Al2Cu3Y (Cmmm, #65) was studied in r2SCAN, where its crystal density equals 5.89 g cm⁻³, its E_compound − E_competing phases equals -11 meV per atom, its cohesive energy E_c equals 4.28 eV atom⁻¹ and its DOS at E_F equals 0.38 per eV per atom.